Computed values

- tetragonal CeAu2Ga2 (I4/mmm, no. 139): HSE06 (remark: doubtful: it includes the strain energy of another functional's geometry) formation energy -0.82 eV/atom
- AgAuCu2In8 (I4/mmm): optB86b-vdW (remark: doubtful: it includes the strain energy of another functional's geometry) formation energy -0.04 eV/atom
- orthorhombic Rb3TaSe3Te (Cmc2_1, no. 36): r²SCAN formation energy -1.25 eV/atom
- tetragonal YSb2O4Cl (P4/mmm, no. 123): N12 formation energy -2.06 eV/atom
- orthorhombic Zr5TiGa2C2 (Amm2, no. 38): PBEsol formation energy -0.72 eV/atom
- tetragonal VW2 (I4/mmm, no. 139): TPSS (remark: doubtful: it includes the strain energy of another functional's geometry) formation energy -0.09 eV/atom
- CaS2O5 (C2/c): MACE-MPA-0+D3(BJ) (machine-learned potential) formation energy -2.00 eV/atom
- orthorhombic Ni2AgSn (Amm2, no. 38): SOGGA (remark: doubtful: it includes the strain energy of another functional's geometry) formation energy -0.06 eV/atom
- RuPtAg2Al4 (P4mm): PBEsol formation energy -0.48 eV/atom
- cubic KFeTa2O6 (Fm-3m, no. 225): PBEsol (remark: not the ground state) formation energy -2.18 eV/atom
- CuAl3As2Se2 (P-4m2): HSE06 formation energy -0.72 eV/atom
- tetragonal Cu2CaSiTe4 (I-42m, no. 121): LDA formation energy -0.26 eV/atom
- rhombohedral CsK2Au3Sb2 (R-3m, no. 166): PBEsol+D3 formation energy -0.34 eV/atom
- monoclinic Cd2Ru3O8 (C2/m, no. 12): PBEsol formation energy -1.00 eV/atom
- tetragonal V3Ag2 (I4/mmm, no. 139): PET-OMat-S (machine-learned potential) formation energy 0.15 eV/atom
- Al2Ti2O7 (Fd-3m): rSCAN (remark: doubtful: it includes the strain energy of another functional's geometry) formation energy -2.84 eV/atom
- TiAl3-type VPd3: r²SCAN formation energy -0.27 eV/atom
- monoclinic Li2In2SiS6 (Cc, no. 9): PBEsol formation energy -0.89 eV/atom
- HgCd4Se2Te3 (R3m): r²SCAN formation energy -0.54 eV/atom
- hexagonal TaCoRu (P6_3/mmc, no. 194): MACE-MPA-0 (machine-learned potential) formation energy -0.31 eV/atom
- orthorhombic In3AlP2Sb2 (Amm2, no. 38): LDA (remark: doubtful: it includes the strain energy of another functional's geometry) formation energy -0.13 eV/atom
- tetragonal Zn3FeS4 (I-42m, no. 121): MACE-MPA-0 (machine-learned potential) formation energy -0.64 eV/atom
- hexagonal TaNb2ReS8 (P-6m2, no. 187): MACE-MPA-0 (machine-learned potential) (remark: doubtful: it includes the strain energy of another functional's geometry) formation energy -0.84 eV/atom
- tetragonal Ag4SeF2 (I4/mmm, no. 139): LDA formation energy -0.41 eV/atom
- monoclinic Sc4SiGeSe2 (P2/m, no. 10): MACE-MPA-0 (machine-learned potential) formation energy -1.21 eV/atom
- orthorhombic TaNbSbO7F (Amm2, no. 38): PBEsol formation energy -2.42 eV/atom
- hexagonal Na2NbVS4 (P-6m2, no. 187): r²SCAN formation energy -1.35 eV/atom
- tetragonal CuCdHgGaTe4 (I-4, no. 82): optB88-vdW (remark: doubtful: it includes the strain energy of another functional's geometry) formation energy -0.22 eV/atom
- monoclinic WSnS4 (Cm, no. 8): rVV10 formation energy -0.42 eV/atom
- monoclinic LiMg3Hf4Co6 (Pm, no. 6): r²SCAN formation energy 0.10 eV/atom
- BaSr2MgTe4 (P2/m): r²SCAN formation energy -1.70 eV/atom
- Ga8P7Sb (I-42m): PBEsol+D3(BJ) (remark: doubtful: it includes the strain energy of another functional's geometry) formation energy -0.29 eV/atom